transition-state theory on optB88-vdW//r2SCAN+rVV10 (no better than guessing on published processes) predicts that the initial uptake of tetrakis(tert-butoxo)hafnium after the inhibitor butylphosphonic acid (100 Pa; a layer with a one-molecule gap in each cell wherever it stays) on clean Cu(111) surface versus an a-SiO₂ surface with 4.1 OH groups per nm² (precursor partial pressure 10 Pa) (remark: r2SCAN+rVV10 missed its lab check on sticking probabilities; first steps on ideal surfaces, not a film's selectivity; one patch of a glass that a learned potential made; the limits are for a further step that takes 1 s or no time; the slab has a lower form; this approach missed its lab check on selectivity; uptake on Cu(111) is rough; uptake on SiO2 may be too high) has a lower bound on log10(r_uptake on Cu(111) / r_uptake on SiO₂) at 150 °C of -32.8, a lower bound on log10(r_uptake on Cu(111) / r_uptake on SiO₂) at 250 °C of -28.4, a lower bound on log10(r_uptake on Cu(111) / r_uptake on SiO₂) at 350 °C of -25.3, an upper limit of the log10 uptake-rate ratio Cu(111)/SiO₂ at 150 °C of -29.2, an upper limit of the log10 uptake-rate ratio Cu(111)/SiO₂ at 250 °C of -25.2 and an upper limit of the log10 uptake-rate ratio Cu(111)/SiO₂ at 350 °C of -22.5.